compound  symmetry  system  theory  remark  result
Si3N4  -  (0001) film, about 7 Å thick, with Sb for the outermost N  DFT (PBEsol)  -  conduction band minimum below the vacuum level 3.74 eV
(100)-oriented TiWO5 surface  Pmn2_1  5.7 Å thin film  revPBE  doubtful: it includes the strain energy of another functional's geometry  surface energy per unit area 0.50 J m-2
ScCu2InO4  P-3m1  neutral Cu-on-In antisite, under -1% of biaxial strain in the (0001) plane, 32-atom cell, from the pure elements  DFT (r2SCAN)  doubtful: it includes the strain energy of another functional's geometry  defect formation energy 2.84 eV
NiCuAl  -  (110) film, about 12 Å thick  DFT (PBEsol)  -  vacuum work function 4.85 eV
Sc4In2AlGa3N10  Cm  -  SevenNet-l3i5 (machine-learned potential)  -  formation enthalpy -0.81 eV per atom
LaTiGe2  Cmcm  -  DFT (PBEsol)  -  volume 21.0 Å³ per atom
(110)-oriented TaWMo2 surface  Fm-3m  4.5 Å thin film  r²SCAN+SOC  -  density of states within about 0.2 eV of the Fermi energy 0.830 states/eV per atom
HgZnS2  Cm  Al substitutional on Hg (site 2 of 3), 11.1% Al substitution  DFT (PBE)  -  computed largest gap near EF 0.624 eV; computed energy gap between occupied and unoccupied states 0.000 eV
TaMoSe4  P-6m2  neutral Ta vacancy, 24-atom supercell, referenced to the pure elements  DFT (r2SCAN)  doubtful: it includes the strain energy of another functional's geometry  defect formation energy 3.98 eV
(11-20)-oriented CuPt-ordered GaAlAs2 surface  -  4.0 Å thin film  HSE06@PBE  -  conduction band minimum below the vacuum level 3.43 eV
CaLaCu4Ge4  C2/m  -  PET-OMAD-S (machine-learned potential)  -  G_Hill 41.58 GPa; polycrystalline Young's modulus (Hill) 107.7 GPa
Cd5S3Se2  R-3m  (11-20) surface, 5.9 Å film  DFT (PBE)  -  vacuum work function 5.00 eV